First-principles data

compound, case, functional, remark, result
amorphous SiO2 with a surface OH density of 4.1 nm⁻², "Ta atom (in C6H18N3Ta; bonded to 3 N, and to 2 O of the surface) of the adsorbed product of the step O-H* + O-Ta(NMe2)4* → (O)2Ta(NMe2)3* + HNMe2 (earlier: Ta(NMe2)5 binds at O-H and loses NMe2 as HNMe2), adsorbate coverage of 0.69 per nm²", r2SCAN+rVV10, "one small patch, and a learned potential made the glass; the surface is metastable, as it has a lower form; the product may have lower forms", length of the shortest tantalum–nitrogen bond 1.93 Å; maximum bond distance r_max(Ta–N) 1.99 Å; shortest adsorbate–surface Ta–O distance 1.96 Å; distance from Ta to the farthest surface O atom bonded to it 2.10 Å; z − z(top heavy atom of the adsorbate-free surface) 0.2 Å
"HfO2(-111) (monoclinic, clean surface)", "Ta atom (in C8H24N4Ta; bonded to 4 N, and to 2 O of the surface) of the adsorbed product of the step Ta(NMe2)5 → Ta(NMe2)4* + NMe2*, adsorbate coverage of 0.76 per nm²", r2SCAN+rVV10, the product may have lower forms, length of the shortest tantalum–nitrogen bond 1.99 Å; maximum bond distance r_max(Ta–N) 2.18 Å; shortest adsorbate–surface Ta–O distance 1.98 Å; distance from Ta to the farthest surface O atom bonded to it 2.17 Å; z − z(top heavy atom of the adsorbate-free surface) 1.5 Å
β-Si3N4(0001) with 6.0 NH2 and 6.0 NH per nm², "Ta atom (in a molecule with no bond to the surface; bonded to 5 N) of intact adsorbed Ta(NMe2)5, coverage 0.67 per nm²", r2SCAN+rVV10, -, length of the shortest tantalum–nitrogen bond 1.98 Å; maximum bond distance r_max(Ta–N) 2.04 Å; z − z(top heavy atom of the adsorbate-free surface) 4.4 Å